Computed values

Compound; Symmetry; Method; Bulk modulus [GPa]
InSbS3; Pnma, no. 62; r2SCAN+rVV10; 36